DFT results

* Ag2Zn3F8 (space group C2/m): r2SCAN electron Fröhlich coupling constant 3.52, polaron binding energy E_pol (electron) 142 meV, effective mass of the electron polaron 1.1 mₑ, average LO phonon energy 38 meV
* potassium hexafluoronickelate(IV) (space group Fm-3m): HSE06 electronic dielectric constant 2.25, RI 1.50, birefringence Δn 0.000, sub-bandgap reflectance 0.040, αe 9.10 Å³ per formula unit
* LaRh2Si2 (space group I4/mmm): r2SCAN (remark: without LO-TO splitting) highest-frequency Γ mode without LO–TO splitting 343 cm⁻¹
* Ag2InAlTe4 (space group I-4), free carriers (electrons): r2SCAN with spin–orbit coupling peak thermoelectric power factor per relaxation time at 300 K 3.2 ×10¹⁰ W/(m K² s), peak thermoelectric power factor per relaxation time at 600 K 10 ×10¹⁰ W/(m K² s), peak thermoelectric power factor per relaxation time at 900 K 18 ×10¹⁰ W/(m K² s)